DFT results

crystal  method  adatom–Ta bond length (shortest) at the lowest-barrier diffusion transition state [Å]  Δz from the clean surface's topmost atom, at the saddle point of the hop with the lowest activation energy [Å]  Bader charge at the saddle point of the lowest-barrier hop [e]  size of the adatom's Hirshfeld spin moment at the activated state of the easiest hop [μB]
a single Co adatom on Ta(100)  r2SCAN+rVV10  2.24  0.93  -0.79  1.25